Relaxed structures from a DFT study of interstitial Zn at the Ga core of the 30° Shockley partial in GaSb (F-43m)

They can include metastable forms and reference structures, such as a clean host or a free molecule. Learned potentials proposed many of the starting structures, and made any amorphous part.

The defect in the perfect supercell (Ga288Sb288Zn, charge +1), relaxed in r2SCAN:
577
Lattice="22.5373 -21.2484 0 22.5373 21.2484 0 0 0 17.3492" pbc="T T T"
Sb 22.538 -18.592 0.001
Ga 25.042 -17.709 0.002
Sb 25.04 -15.052 0.001
Sb 17.529 -15.049 0.001
Ga 20.032 -14.166 0.002
Ga 27.544 -14.169 0.002
Sb 12.521 -11.507 0
Sb 20.031 -11.509 0.001
Sb 27.542 -11.512 0.002
Ga 15.024 -10.624 0.001
Ga 22.534 -10.626 0.002
Ga 30.045 -10.628 0.004
Sb 15.024 -7.967 0
Sb 22.528 -7.969 0.003
Sb 30.033 -7.971 0.008
Ga 10.018 -7.083 0
Ga 17.527 -7.083 0.001
Ga 25.028 -7.084 0.007
Ga 32.533 -7.084 0.011
Sb 10.018 -4.426 0
Sb 17.529 -4.427 0
Sb 25.037 -4.427 0.003
Sb 32.553 -4.426 0.003
Sb 40.071 -4.436 0.002
Ga 5.01 -3.542 0.001
Ga 12.521 -3.542 0.001
Ga 20.032 -3.543 0.001
Ga 27.54 -3.541 0.006
Ga 35.053 -3.525 0.012
Sb 5.01 -0.885 0.001
Sb 12.522 -0.886 0
Sb 20.034 -0.887 0
Sb 27.544 -0.884 0.002
Sb 35.055 -0.871 0.008
Sb 42.573 -0.886 0.001
Ga 0.001 -0.001 0.001
Ga 7.513 -0.002 0.001
Ga 15.025 -0.002 0.001
Ga 22.537 -0.001 0.001
Ga 30.047 0.004 0.005
Ga 37.563 0.003 0.003
Sb 7.514 2.654 0.001
Sb 15.026 2.655 0
Sb 22.538 2.656 0.001
Sb 30.048 2.661 0.003
Sb 37.563 2.66 0.002
Ga 10.018 3.539 0.002
Ga 17.531 3.537 0.001
Ga 25.041 3.541 0.002
Ga 40.067 3.543 0.001
Ga 32.549 3.553 0.007
Sb 10.019 6.195 0.001
Sb 17.532 6.192 0.002
Sb 25.042 6.198 0.001
Sb 32.552 6.207 0.003
Ga 12.523 7.082 0.002
Ga 20.034 7.082 0.002
Ga 27.545 7.084 0.001
Ga 35.057 7.085 0.002
Sb 12.529 9.738 0.001
Sb 20.035 9.739 0.001
Sb 27.547 9.74 0
Ga 15.041 10.615 0.026
Ga 22.539 10.624 0.002
Ga 30.05 10.626 0.001
Sb 22.544 13.281 0.002
Sb 30.052 13.282 -0.001
Ga 17.541 14.151 0.026
Ga 25.046 14.165 0.001
Sb 25.044 16.822 0
Ga 20.034 17.704 0.003
Sb 15.06 13.254 0.051
Ga 21.285 -17.708 2.17
Sb 21.284 -15.051 2.169
Sb 28.799 -15.052 2.17
Ga 16.276 -14.165 2.17
Ga 23.788 -14.167 2.17
Sb 16.276 -11.509 2.169
Sb 23.787 -11.511 2.17
Sb 31.303 -11.51 2.169
Ga 11.268 -10.623 2.169
Ga 18.779 -10.625 2.17
Ga 26.29 -10.626 2.171
Sb 11.269 -7.967 2.168
Sb 18.776 -7.968 2.17
Sb 26.284 -7.969 2.173
Sb 33.813 -7.967 2.167
Ga 13.772 -7.083 2.169
Ga 21.278 -7.084 2.171
Ga 28.785 -7.084 2.175
Ga 36.328 -7.097 2.178
Sb 6.263 -4.425 2.168
Sb 13.773 -4.426 2.169
Sb 21.283 -4.427 2.17
Sb 28.795 -4.427 2.171
Sb 36.312 -4.435 2.169
Ga 8.766 -3.542 2.169
Ga 16.276 -3.543 2.169
Ga 23.786 -3.541 2.171
Ga 31.299 -3.541 2.171
Ga 38.814 -3.545 2.166
Sb 1.255 -0.884 2.169
Sb 8.766 -0.886 2.169
Sb 16.278 -0.887 2.168
Sb 23.788 -0.885 2.17
Sb 31.301 -0.883 2.171
Sb 38.815 -0.887 2.169
Ga 3.758 0 2.17
Ga 11.27 -0.002 2.17
Ga 18.782 -0.004 2.169
Ga 26.292 0.001 2.17
Ga 33.802 0.009 2.175
Ga 41.319 -0.001 2.169
Sb 3.758 2.656 2.17
Sb 11.271 2.654 2.17
Sb 18.784 2.651 2.168
Sb 26.293 2.657 2.17
Sb 33.804 2.665 2.172
Sb 41.319 2.656 2.169
Ga 6.261 3.54 2.17
Ga 13.774 3.538 2.17
Ga 21.286 3.54 2.17
Ga 28.795 3.544 2.171
Ga 36.309 3.543 2.171
Sb 13.776 6.193 2.17
Sb 21.288 6.197 2.169
Sb 28.797 6.2 2.17
Sb 36.309 6.2 2.17
Ga 8.765 7.081 2.169
Ga 16.284 7.065 2.178
Ga 23.791 7.082 2.17
Ga 31.299 7.088 2.171
Sb 16.289 9.717 2.181
Sb 23.793 9.739 2.169
Sb 31.301 9.744 2.17
Ga 11.27 10.624 2.165
Ga 18.787 10.621 2.174
Ga 26.295 10.625 2.169
Sb 18.808 13.278 2.181
Sb 26.3 13.281 2.168
Ga 21.304 14.164 2.178
Ga 28.802 14.167 2.168
Sb 21.291 16.821 2.17
Ga 23.793 17.707 2.17
Sb 22.538 -18.592 4.338
Ga 25.042 -17.708 4.338
Sb 17.528 -15.051 4.338
Sb 25.042 -15.051 4.338
Ga 20.032 -14.166 4.338
Ga 27.546 -14.167 4.338
Sb 12.52 -11.508 4.337
Sb 20.031 -11.509 4.338
Sb 27.545 -11.51 4.338
Ga 15.023 -10.624 4.338
Ga 22.534 -10.625 4.338
Ga 30.049 -10.626 4.337
Sb 15.022 -7.968 4.337
Sb 22.531 -7.969 4.338
Sb 30.049 -7.969 4.337
Ga 10.018 -7.082 4.338
Ga 17.524 -7.083 4.338
Ga 25.033 -7.083 4.34
Ga 32.555 -7.086 4.333
Sb 10.018 -4.426 4.338
Sb 17.528 -4.427 4.337
Sb 25.039 -4.426 4.338
Sb 32.554 -4.428 4.337
Sb 40.07 -4.428 4.335
Ga 5.012 -3.541 4.338
Ga 12.521 -3.543 4.338
Ga 20.031 -3.543 4.338
Ga 27.543 -3.541 4.338
Ga 35.059 -3.544 4.333
Sb 5.011 -0.884 4.338
Sb 12.522 -0.887 4.338
Sb 20.034 -0.887 4.338
Sb 27.544 -0.884 4.338
Sb 35.057 -0.885 4.338
Sb 42.572 -0.885 4.337
Ga 0.001 -0.001 4.338
Ga 7.514 -0.001 4.338
Ga 15.026 -0.004 4.338
Ga 22.536 0 4.338
Ga 30.047 0.001 4.339
Ga 37.562 -0.001 4.337
Sb 7.515 2.656 4.338
Sb 15.027 2.652 4.338
Sb 22.538 2.656 4.338
Sb 30.049 2.658 4.338
Sb 37.562 2.657 4.338
Ga 10.018 3.54 4.338
Ga 17.534 3.528 4.34
Ga 25.041 3.542 4.339
Ga 32.55 3.547 4.34
Ga 40.066 3.541 4.338
Sb 10.019 6.197 4.338
Sb 17.538 6.182 4.341
Sb 25.042 6.198 4.338
Sb 32.552 6.203 4.338
Ga 12.523 7.08 4.338
Ga 20.038 7.078 4.34
Ga 27.545 7.084 4.339
Ga 35.056 7.084 4.338
Sb 12.524 9.737 4.334
Sb 20.042 9.735 4.339
Sb 27.547 9.741 4.337
Ga 15.03 10.617 4.339
Ga 22.544 10.622 4.34
Ga 30.049 10.628 4.338
Sb 15.033 13.275 4.343
Sb 22.557 13.279 4.341
Sb 30.053 13.284 4.337
Ga 17.537 14.162 4.339
Ga 25.056 14.166 4.34
Sb 25.047 16.823 4.338
Ga 20.036 17.706 4.337
Ga 21.285 -17.708 6.507
Sb 21.285 -15.051 6.506
Sb 28.799 -15.051 6.506
Ga 16.276 -14.166 6.506
Ga 23.788 -14.167 6.507
Sb 16.276 -11.509 6.506
Sb 23.788 -11.51 6.506
Sb 31.303 -11.511 6.505
Ga 11.268 -10.623 6.506
Ga 18.779 -10.625 6.506
Ga 26.291 -10.626 6.506
Sb 11.269 -7.967 6.506
Sb 18.776 -7.968 6.505
Sb 26.288 -7.969 6.505
Sb 33.809 -7.971 6.501
Ga 13.772 -7.083 6.507
Ga 21.277 -7.083 6.505
Ga 28.792 -7.084 6.503
Ga 36.314 -7.087 6.494
Sb 6.264 -4.425 6.507
Sb 13.773 -4.427 6.506
Sb 21.283 -4.427 6.506
Sb 28.796 -4.427 6.505
Sb 36.314 -4.429 6.501
Ga 8.767 -3.542 6.507
Ga 16.276 -3.543 6.507
Ga 23.785 -3.541 6.506
Ga 31.299 -3.541 6.503
Ga 38.818 -3.543 6.504
Sb 1.255 -0.884 6.506
Sb 8.767 -0.885 6.506
Sb 16.278 -0.887 6.507
Sb 23.788 -0.884 6.507
Sb 31.301 -0.884 6.506
Sb 38.815 -0.886 6.505
Ga 3.758 0 6.507
Ga 11.27 -0.002 6.507
Ga 18.783 -0.006 6.508
Ga 26.291 0.001 6.507
Ga 33.803 0.004 6.504
Ga 41.319 -0.001 6.506
Sb 18.785 2.648 6.508
Sb 3.758 2.656 6.506
Sb 11.271 2.654 6.506
Sb 26.293 2.657 6.507
Sb 33.804 2.661 6.505
Sb 41.319 2.656 6.506
Ga 6.262 3.54 6.507
Ga 13.775 3.536 6.506
Ga 21.287 3.539 6.508
Ga 28.796 3.544 6.506
Ga 36.309 3.543 6.506
Sb 13.776 6.192 6.504
Sb 21.289 6.195 6.508
Sb 28.797 6.2 6.506
Sb 36.309 6.199 6.506
Ga 8.766 7.08 6.507
Ga 16.283 7.068 6.504
Ga 23.792 7.081 6.508
Ga 31.299 7.089 6.505
Sb 16.288 9.723 6.499
Sb 23.795 9.738 6.508
Sb 31.301 9.744 6.506
Ga 11.271 10.619 6.503
Ga 18.788 10.62 6.506
Ga 26.297 10.624 6.507
Sb 18.801 13.278 6.5
Sb 26.304 13.281 6.508
Ga 21.301 14.164 6.504
Ga 28.805 14.167 6.508
Sb 21.292 16.822 6.504
Ga 23.794 17.707 6.506
Sb 15.066 13.251 8.618
Sb 22.538 -18.592 8.675
Ga 25.042 -17.708 8.675
Sb 25.041 -15.052 8.675
Sb 17.528 -15.05 8.674
Ga 20.032 -14.166 8.675
Ga 27.545 -14.168 8.675
Sb 12.521 -11.507 8.674
Sb 20.031 -11.51 8.674
Sb 27.543 -11.511 8.674
Ga 15.024 -10.623 8.675
Ga 22.534 -10.626 8.674
Ga 30.047 -10.628 8.673
Sb 15.024 -7.967 8.675
Sb 22.528 -7.969 8.672
Sb 30.04 -7.97 8.673
Ga 10.018 -7.083 8.676
Ga 17.526 -7.083 8.675
Ga 25.028 -7.083 8.669
Ga 32.542 -7.083 8.658
Sb 10.018 -4.426 8.675
Sb 17.529 -4.427 8.675
Sb 25.037 -4.427 8.673
Sb 32.552 -4.426 8.671
Sb 40.075 -4.428 8.669
Ga 5.011 -3.541 8.675
Ga 12.521 -3.542 8.676
Ga 20.032 -3.544 8.676
Ga 27.54 -3.541 8.672
Ga 35.054 -3.533 8.659
Sb 5.01 -0.885 8.675
Sb 12.522 -0.886 8.675
Sb 20.035 -0.888 8.677
Sb 27.544 -0.884 8.675
Sb 35.057 -0.876 8.673
Sb 42.573 -0.885 8.674
Ga 0.002 0 8.675
Ga 7.514 -0.002 8.675
Ga 15.026 -0.003 8.675
Ga 22.537 -0.001 8.677
Ga 30.047 0.004 8.673
Ga 37.564 0.002 8.674
Sb 7.514 2.655 8.675
Sb 15.027 2.653 8.675
Sb 22.538 2.656 8.677
Sb 30.048 2.661 8.674
Sb 37.562 2.659 8.674
Ga 10.018 3.538 8.675
Ga 17.532 3.533 8.675
Ga 25.041 3.541 8.677
Ga 40.067 3.542 8.675
Ga 32.549 3.553 8.669
Sb 10.018 6.195 8.675
Sb 17.535 6.188 8.674
Sb 25.043 6.197 8.677
Sb 32.552 6.207 8.672
Ga 12.524 7.075 8.674
Ga 20.036 7.079 8.677
Ga 27.546 7.083 8.676
Ga 35.057 7.086 8.674
Sb 12.525 9.731 8.67
Sb 20.039 9.736 8.675
Sb 27.548 9.74 8.676
Ga 15.036 10.597 8.667
Ga 22.542 10.623 8.676
Ga 30.05 10.626 8.676
Sb 22.55 13.28 8.673
Sb 30.053 13.282 8.676
Ga 17.558 14.163 8.667
Ga 25.05 14.165 8.675
Sb 25.045 16.822 8.675
Ga 20.041 17.706 8.674
Ga 21.287 -17.707 10.844
Sb 21.284 -15.05 10.843
Sb 28.796 -15.055 10.844
Ga 16.277 -14.163 10.843
Ga 23.787 -14.168 10.843
Sb 16.276 -11.507 10.843
Sb 23.785 -11.512 10.842
Sb 31.294 -11.517 10.843
Ga 11.269 -10.624 10.844
Ga 18.78 -10.624 10.844
Ga 26.287 -10.629 10.842
Sb 11.27 -7.967 10.844
Sb 18.779 -7.968 10.843
Sb 26.272 -7.971 10.837
Sb 33.792 -7.987 10.825
Ga 13.773 -7.083 10.844
Ga 21.281 -7.084 10.844
Ga 28.768 -7.085 10.829
Ga 36.369 -7.127 10.785
Sb 6.262 -4.426 10.844
Sb 13.774 -4.427 10.844
Sb 21.284 -4.428 10.844
Sb 28.789 -4.428 10.841
Sb 36.323 -4.41 10.825
Ga 8.766 -3.542 10.844
Ga 16.277 -3.543 10.844
Ga 23.787 -3.542 10.844
Ga 31.289 -3.533 10.83
Ga 38.834 -3.534 10.84
Sb 1.254 -0.885 10.843
Sb 8.766 -0.886 10.844
Sb 16.278 -0.886 10.844
Sb 23.79 -0.885 10.844
Sb 31.3 -0.876 10.842
Sb 38.818 -0.877 10.843
Ga 3.757 -0.001 10.844
Ga 11.269 -0.002 10.844
Ga 18.782 -0.003 10.845
Ga 26.293 0 10.844
Ga 33.797 0.026 10.83
Ga 41.323 0.002 10.844
Sb 3.756 2.655 10.843
Sb 11.27 2.654 10.844
Sb 18.783 2.653 10.845
Sb 26.294 2.657 10.845
Sb 33.802 2.677 10.837
Sb 41.321 2.659 10.843
Ga 6.26 3.537 10.844
Ga 13.774 3.537 10.844
Ga 21.286 3.54 10.845
Ga 28.797 3.543 10.844
Ga 36.311 3.546 10.842
Sb 13.775 6.194 10.844
Sb 21.287 6.197 10.845
Sb 28.798 6.2 10.844
Sb 36.31 6.202 10.843
Ga 8.763 7.075 10.845
Ga 16.282 7.069 10.842
Ga 23.79 7.082 10.845
Ga 31.3 7.086 10.844
Sb 16.286 9.723 10.839
Sb 23.792 9.739 10.845
Sb 31.302 9.742 10.844
Ga 11.266 10.6 10.84
Ga 18.787 10.62 10.844
Ga 26.295 10.624 10.845
Sb 18.8 13.278 10.839
Sb 26.298 13.281 10.845
Ga 21.299 14.164 10.841
Ga 28.8 14.166 10.845
Sb 21.29 16.821 10.844
Ga 23.793 17.706 10.844
Sb 22.537 -18.594 13.012
Ga 25.04 -17.712 13.013
Sb 25.036 -15.057 13.012
Sb 17.532 -15.043 13.012
Ga 20.035 -14.163 13.013
Ga 27.538 -14.178 13.013
Sb 12.521 -11.508 13.012
Sb 20.032 -11.507 13.012
Sb 27.53 -11.523 13.012
Ga 15.024 -10.624 13.013
Ga 22.536 -10.624 13.013
Ga 30.032 -10.65 13.015
Sb 15.025 -7.968 13.012
Sb 22.532 -7.968 13.012
Sb 29.965 -7.996 13.01
Ga 10.018 -7.083 13.013
Ga 17.527 -7.083 13.012
Ga 25.034 -7.083 13.013
Ga 32.461 -7.13 13.034
Sb 10.018 -4.426 13.012
Sb 17.529 -4.427 13.012
Sb 25.039 -4.426 13.012
Sb 32.529 -4.411 13.014
Sb 40.071 -4.426 13.013
Ga 5.009 -3.542 13.013
Ga 12.521 -3.542 13.013
Ga 20.032 -3.543 13.013
Ga 27.541 -3.541 13.013
Ga 35.069 -3.445 13.033
Sb 5.009 -0.886 13.012
Sb 12.522 -0.886 13.012
Sb 20.034 -0.887 13.013
Sb 27.545 -0.884 13.013
Sb 42.573 -0.885 13.013
Sb 35.056 -0.8 13.011
Ga 0.001 -0.002 13.013
Ga 7.513 -0.002 13.013
Ga 15.025 -0.002 13.013
Ga 22.537 -0.001 13.013
Ga 30.047 0.004 13.014
Ga 37.579 0.022 13.015
Sb 7.513 2.654 13.012
Sb 15.026 2.655 13.013
Sb 22.538 2.656 13.013
Sb 30.049 2.66 13.013
Sb 37.57 2.673 13.012
Ga 10.017 3.537 13.013
Ga 17.53 3.538 13.014
Ga 25.041 3.541 13.014
Ga 32.551 3.548 13.014
Ga 40.074 3.551 13.013
Sb 10.017 6.194 13.013
Sb 17.532 6.194 13.015
Sb 25.042 6.198 13.013
Sb 32.553 6.203 13.012
Ga 12.521 7.079 13.013
Ga 20.034 7.081 13.014
Ga 27.545 7.084 13.013
Ga 35.058 7.084 13.013
Sb 12.521 9.734 13.013
Sb 20.036 9.738 13.015
Sb 27.547 9.74 13.013
Ga 15.032 10.6 13.006
Ga 22.539 10.623 13.014
Ga 30.05 10.626 13.013
Sb 15.064 13.252 13.032
Sb 22.542 13.28 13.014
Sb 30.052 13.282 13.012
Ga 17.553 14.165 13.006
Ga 25.044 14.165 13.013
Sb 25.044 16.822 13.013
Ga 20.037 17.706 13.013
Ga 35.135 -6.26 13.158
Ga 21.289 -17.705 15.182
Sb 28.792 -15.059 15.182
Sb 21.285 -15.049 15.181
Ga 16.277 -14.164 15.182
Ga 23.789 -14.167 15.182
Sb 16.276 -11.508 15.181
Sb 23.785 -11.511 15.182
Sb 31.289 -11.524 15.183
Ga 11.269 -10.624 15.181
Ga 18.78 -10.624 15.182
Ga 26.288 -10.628 15.184
Sb 11.27 -7.967 15.181
Sb 18.778 -7.968 15.181
Sb 26.273 -7.97 15.187
Sb 33.802 -7.996 15.221
Ga 13.773 -7.083 15.181
Ga 21.281 -7.084 15.182
Ga 28.77 -7.085 15.197
Sb 6.262 -4.426 15.181
Sb 13.773 -4.427 15.181
Sb 21.284 -4.428 15.181
Sb 28.788 -4.428 15.184
Sb 36.335 -4.417 15.221
Ga 8.765 -3.542 15.181
Ga 16.277 -3.543 15.181
Ga 23.787 -3.542 15.182
Ga 31.287 -3.533 15.197
Ga 38.83 -3.525 15.184
Sb 1.253 -0.887 15.181
Sb 8.766 -0.886 15.181
Sb 16.278 -0.886 15.181
Sb 23.789 -0.885 15.181
Sb 31.299 -0.877 15.184
Sb 38.824 -0.871 15.183
Ga 3.756 -0.003 15.182
Ga 11.269 -0.001 15.181
Ga 18.782 -0.003 15.182
Ga 26.293 0 15.182
Ga 33.798 0.023 15.198
Ga 41.326 0.008 15.182
Sb 3.755 2.653 15.181
Sb 11.27 2.655 15.181
Sb 18.783 2.653 15.181
Sb 26.294 2.657 15.182
Sb 33.802 2.674 15.187
Sb 41.323 2.663 15.181
Ga 6.258 3.534 15.182
Ga 13.774 3.54 15.182
Ga 21.285 3.54 15.182
Ga 28.796 3.543 15.183
Ga 36.311 3.546 15.184
Sb 13.775 6.196 15.182
Sb 21.287 6.197 15.182
Sb 28.798 6.2 15.181
Sb 36.31 6.202 15.182
Ga 8.758 7.07 15.182
Ga 16.279 7.08 15.184
Ga 23.79 7.082 15.182
Ga 31.3 7.086 15.182
Sb 16.277 9.736 15.189
Sb 23.791 9.739 15.182
Sb 31.302 9.742 15.181
Ga 11.255 10.601 15.182
Ga 18.78 10.624 15.182
Ga 26.294 10.624 15.182
Sb 18.784 13.282 15.19
Sb 26.297 13.281 15.181
Ga 21.287 14.162 15.184
Ga 28.8 14.166 15.181
Sb 21.287 16.82 15.182
Ga 23.79 17.705 15.182
Zn 36.389 -7.138 15.304
